CaZn2As2 (P-3m1) by PET-MAD-S 1.6 (machine-learned potential) -> lowest ω_opt(Γ) (< 0 if imaginary) 70.99 1/cm
TiMoTe4 (C2/m), -2% uniaxial strain along [010] by rev-vdW-DF2 -> unit-cell parameter a 28.23 Å, length of lattice vector b 3.522 Å, c-axis lattice parameter 6.365 Å, D_calc 7.045 g/cm³, nearest-neighbor distance averaged over all atoms 2.738 Å, shortest Ti–X distance (X in the first shell) 2.751 Å
LaAlP2 (P3m1) by WC -> E_form -0.6 eV per atom
In2GaAlN4 (P3m1), P3m1 order with 10% unlike pairs by GGA-PBE (remark: doubtful: it includes the strain energy of another functional's geometry) -> E_form -0.3 eV per atom
TaN (P63/mmc) by GGA-PBEsol -> E_form -1.2 eV per atom [expt.: TaN (phase not stated): formation enthalpy = -251 kJ/mol (single crystal, 298 K)]
Mg2SnSiAs4 (I-4), -3% biaxial strain in the (110) plane by PET-OMAD-S (machine-learned potential) -> mean atomic volume 25 Å^3/atom
Ba3CaTa2O9 (P63/mmc) by MACE-MPA-0 (machine-learned potential) -> mean atomic volume 16 Å^3/atom
MoCoNi (P3m1) by r2SCAN meta-GGA -> DOS within ~0.2 eV of E_F 1.245 states/eV per atom, Fermi velocity averaged over the Fermi surface 3.192 10⁵ m/s, spin polarization ratio near the Fermi energy -30.87 %, maximum local spin moment 1.744 Bohr magnetons
CSi7 (Pm) by DFT-LDA -> DOS within ~0.2 eV of E_F 0.078 states/eV per atom
Hf3ZrCN3 (Pm), +2.4% uniaxial strain along [100], other dimensions held by PET-OMAD-S (machine-learned potential) -> strain-induced change in total energy 9.535 meV atom⁻¹, uniaxial tensile stress (negative in compression) 10.91 GPa
pyrochlore La2Ti2O7, +3% biaxial strain in the (001) plane, other dimensions held by r2SCAN meta-GGA -> theoretical direct band gap 3.020 eV [expt.: unstrained La2Ti2O7 (monoclinic perovskite, P21): band gap = 3.8 eV]
Cu2AlGaO4 (P-3m1), -3% biaxial strain in the (0001) plane, other dimensions held by TPSS -> conduction-band effective mass 0.55 m_0
Fe4Pt (R-3m), on the lattice of Fe4Co by BLYP -> DOS within ~0.2 eV of E_F 0.844 states/eV per atom, spin polarization ratio near the Fermi energy -39.13 %, maximum local spin moment 2.564 Bohr magnetons
SnGe (P6_3/mmc) by vdW-DF-C09 -> lowest ω_opt(Γ) (< 0 if imaginary) 69.48 1/cm
ScTaO4 (Pc), +2% biaxial strain in the (010) plane by DFT-LDA -> theoretical direct band gap 3.012 eV
Mo2PtSe2Te4 (P3m1) by GGA-PBE -> DOS within ~0.2 eV of E_F 0.454 states/eV per atom
As4S3Se3, isolated sheet by TPSS (remark: doubtful) -> electron affinity χ 4.7 eV
SrRuO3 (Imma) by r2SCAN meta-GGA -> DOS within ~0.2 eV of E_F 0.263 states/eV per atom, spin polarization ratio near the Fermi energy -97.64 %, maximum local spin moment 1.453 Bohr magnetons [expt.: SrRuO3 (perovskite, Pnma): ordered moment = 1.4 μB (for Ru, neutron diffraction)]
ReSSe (P-6m2) by optB88-vdW -> mean atomic volume 20 Å^3/atom
Pt2ReGa (Fm-3m), on the lattice of Pt2MnGa by GGA-PBEsol -> net magnetic moment μ 0.0 μB per atom
HfZrGe2O8 (C2/m), +1% uniaxial strain along [010] by GGA-PBE -> distance from hafnium to the furthest atom in its first coordination sphere 2.111 Å, average transverse strain -0.321 %
Mo2S3Se (P3m1), -1.5% uniaxial strain along [1-100] by HSEsol (remark: doubtful: it includes the strain energy of another functional's geometry) -> strain-induced change in total energy -0.272 meV atom⁻¹
ScYN2 (R-3m) by r2SCAN meta-GGA (remark: without LO-TO splitting) -> highest Γ-point phonon frequency 617 1/cm
HfCrN2 (Pmm2) by PET-OMat-S (machine-learned potential) -> K_0 230 GPa